First-principles data

## Ag2 Au10 Ca1 (space group No. 2), Zn_Ag defect, substituted fraction x = 1/4
r2SCAN+SOC results
DOS near EF (about ±0.4 eV): 0.269 states/eV per atom

## Pt4S3Te5 (space group P3m1), I substituting for Te (site 2 of 5), 1 in 20
optB88-vdW results
DOS near EF (about ±0.4 eV): 0.365 states/eV per atom

## Al3 Mn1 Si2 Y3 (space group No. 189)
DFT (PBEsol) results
remark: not the ground state
DOS near EF (about ±0.4 eV): 0.515 states/eV per atom
spin polarization P close to the Fermi level: -43.79 %
largest atomic spin magnetic moment: 2.062 Bohr magnetons

## Co1 Si1 Ta1 (space group No. 62), Nb_Ta defect, substituted fraction x = 1/8
HSEsol results
DOS near EF (about ±0.4 eV): 0.218 states/eV per atom